When Te(SiH3)2 → Te(SiH3) + SiH3 (gas phase) is calculated with CCSD(T)//ωB97X-D3(BJ) (remark: not checked against measurements), the bond dissociation energy at 0 K is 2.65 eV.

When the dissociation of MoBr2(CO)3 into MoBr(CO)3 and Br in the gas phase is calculated with B2GP-PLYP-D3(BJ)//ωB97X-D3(BJ) (remark: not checked against measurements; a ground state's spin is unsure), the bond dissociation energy at 0 K is 2.63 eV.

We ran CCSD(T)//ωB97X-D3(BJ) on the gas-phase dissociation LaEtCl2 → LaEtCl + Cl (remark: not checked against measurements) and found that its bond dissociation energy at 0 K is 5.32 eV.

We ran CCSD(T)//ωB97X-D3(BJ) on the dissociation of RuO2F into RuO2 and F in the gas phase (remark: not checked against measurements; some of this molecule's thresholds have a large triples correction) and found that its bond dissociation energy at 0 K is 4.13 eV.

We ran CCSD(T)//ωB97X-D3(BJ) on the gas-phase dissociation SbH2(tBu) → SbH2 + tBu (remark: not checked against measurements) and found that its bond dissociation energy at 0 K is 2.09 eV.

When the gas-phase dissociation Al(CF3)3 → Al(CF3)2 + CF3 is calculated with r2SCAN-D4//ωB97X-D3(BJ) (remark: not checked against measurements), the bond dissociation energy at 0 K is 2.90 eV.

When MoBr(CO)3 → MoBr(CO)2 + CO (gas phase) is calculated with CCSD(T)//ωB97X-D3(BJ) (remark: not checked against measurements; a ground state's spin is unsure), the bond dissociation energy at 0 K is 1.86 eV.

When the gas-phase dissociation TaF4(OSiMe3) → TaF3(OSiMe3) + F is calculated with ωB97M-V//ωB97X-D3(BJ) (remark: not checked against measurements), the bond dissociation energy at 0 K is 6.11 eV.